First-principles data

1. gaseous PdCl2(PMe3)⁺, doublet, cation of: dichloro(trimethylphosphine)palladium: ωB97X-D3(BJ) shortest central atom–ligand distance d(Pd–Cl) 2.176 angstrom, longest centre–ligand distance r_max(Pd–Cl) 2.186 angstrom, Pd–P interatomic distance 2.234 angstrom, Cl-Pd-Cl bond angle 169 deg, minimum Cl-Pd-P angle 89 deg, max. bond angle Cl-Pd-P 96 deg